Calculations on a neutral C interstitial (C<sub>i</sub>) in trigonal Te (27-atom host supercell) with PBE yield a computed gap between filled and empty levels of 0.000 eV.